{"formula": "TiHfN", "sg": "Pmn2₁", "xc": "BLYP", "DOS near E_F (about ±0.2 eV) [states/eV per atom]": 0.480}
{"formula": "NiCuAl", "sg": "I4mm", "case": "(100) surface, 4.4 Å film", "xc": "DFT-LDA", "remark": "doubtful", "DOS near E_F (about ±0.2 eV) [states/eV per atom]": 0.545}
{"formula": "CuO", "sg": "P6₃mc", "case": "(101̄0) surface, slab thickness = 10.8 Å", "xc": "DFT-LDA", "DOS near E_F (about ±0.2 eV) [states/eV per atom]": 1.028}
{"formula": "Sn₂Ni₃Cu", "case": "(001)-cut slab, ~13 Å thick ({001} of the parent tetragonal lattice), outermost Sn replaced by Si", "xc": "DFT-LDA", "DOS near E_F (about ±0.2 eV) [states/eV per atom]": 0.537}
{"formula": "CrB-type SrSi", "sg": "Cmcm", "case": "(001) surface, 10.1 Å film", "xc": "DFT (PBE)", "remark": "doubtful", "DOS near E_F (about ±0.2 eV) [states/eV per atom]": 0.330}
{"formula": "GaZnNi₂", "sg": "P4/mmm", "case": "(110) surface, slab thickness = 10.1 Å", "xc": "DFT (r2SCAN)", "DOS near E_F (about ±0.2 eV) [states/eV per atom]": 0.549}
{"formula": "hcp Hf", "xc": "DFT (r2SCAN)", "DOS near E_F (about ±0.2 eV) [states/eV per atom]": 0.649, "average v_F [10⁵ m/s]": 4.656}
{"formula": "C11b NbSi₂", "xc": "DFT (PBEsol)", "DOS near E_F (about ±0.2 eV) [states/eV per atom]": 0.314, "average v_F [10⁵ m/s]": 6.778}
{"formula": "TiSSe", "sg": "P3m1", "xc": "vdW-DF", "DOS near E_F (about ±0.2 eV) [states/eV per atom]": 0.221, "average v_F [10⁵ m/s]": 3.473}
{"formula": "VHfO₄", "sg": "P2₁/c", "case": "(001) surface, slab thickness = 15.3 Å", "xc": "DFT (PBEsol)", "DOS near E_F (about ±0.2 eV) [states/eV per atom]": 0.401, "spin polarisation near the Fermi level [%]": 99.76, "highest spin moment of any atom [μB]": 1.036}
{"formula": "MoHfP₂", "sg": "Imm2", "case": "(010) surface, slab thickness = 6.8 Å", "xc": "DFT (PBE)", "DOS near E_F (about ±0.2 eV) [states/eV per atom]": 0.670}
{"formula": "Fe₂B", "sg": "I4/mcm", "case": "(101) surface, slab thickness = 8.0 Å", "xc": "revPBE", "DOS near E_F (about ±0.2 eV) [states/eV per atom]": 0.761, "spin polarisation near the Fermi level [%]": -28.91, "highest spin moment of any atom [μB]": 2.409}
{"formula": "Au₂La", "case": "(110)-cut slab, around 8 angstroms thick, outermost gold swapped out for zinc", "xc": "DFT (PBE)", "DOS near E_F (about ±0.2 eV) [states/eV per atom]": 0.771}
{"formula": "Mo", "sg": "Im-3m", "case": "(110) surface, 11.2 Å film", "xc": "DFT (PBE)", "DOS near E_F (about ±0.2 eV) [states/eV per atom]": 0.833}
{"formula": "ThHg2", "case": "(11-20) film, about 7 Å thick", "xc": "r2SCAN+SOC", "DOS near E_F (about ±0.2 eV) [states/eV per atom]": 0.866}
{"formula": "ReWSe₄", "sg": "Cm", "case": "two-dimensional (2D) nanosheet, layer count 1", "xc": "optB88-vdW", "DOS near E_F (about ±0.2 eV) [states/eV per atom]": 0.438}
{"formula": "InLi₃", "sg": "Fm3̄m", "xc": "DFT (PBEsol)", "DOS near E_F (about ±0.2 eV) [states/eV per atom]": 0.392, "average v_F [10⁵ m/s]": 8.670}
{"formula": "SnSi4C3Ge2", "sg": "P3m1", "xc": "PBE+D3(BJ)", "DOS near E_F (about ±0.2 eV) [states/eV per atom]": 0.141}
{"formula": "Si5CGe4", "sg": "R3m", "xc": "DFT (PBEsol)", "DOS near E_F (about ±0.2 eV) [states/eV per atom]": 0.099}
{"formula": "ordered W₀.₅Mo₀.₅N", "sg": "P6₃/mmc", "case": "(112̄0) surface, slab thickness = 7.2 Å", "xc": "PW91", "DOS near E_F (about ±0.2 eV) [states/eV per atom]": 0.581}
{"formula": "Ni2GeSi", "sg": "P21/m", "case": "(010) surface, 5.1 Å film", "xc": "DFT-LDA", "DOS near E_F (about ±0.2 eV) [states/eV per atom]": 0.500}
{"formula": "W₂B", "sg": "I4/mcm", "case": "(101) surface, slab thickness = 9.0 Å", "xc": "DFT (r2SCAN)", "DOS near E_F (about ±0.2 eV) [states/eV per atom]": 0.514}
{"formula": "GaInNSb", "sg": "Cm", "xc": "r2SCAN+rVV10+SOC", "remark": "doubtful", "DOS near E_F (about ±0.2 eV) [states/eV per atom]": 0.234}
{"formula": "CoMo₂S₄", "sg": "C2/m", "xc": "DFT (PBEsol)", "DOS near E_F (about ±0.2 eV) [states/eV per atom]": 0.500}